At the PBE+D3 level, a (0001) slab of SrCd2As2 (P-3m1, #164) (t_film = 7.3 Å) (remark: doubtful: it includes the strain energy of another functional's geometry) shows a surface formation energy of 0.66 J m-2.
According to PET-OMAD-S (machine-learned potential), a (11-20) slab of ordered PbSe0.5Te0.5 (R-3m, #166) (t_film = 4.4 Å) has a surface formation energy of 0.25 J m-2.
According to PET-OMat-S (machine-learned potential), a (11-20) slab of Ge3C (P-6m2, #187) (t_film = 3.6 Å) has a surface formation energy of 0.19 J m-2.
According to MACE-MPA-0 (machine-learned potential), a (001) slab of CoNiGeSi (P2_1, #4) (t_film = 9.2 Å) has a surface formation energy of 1.07 J m-2.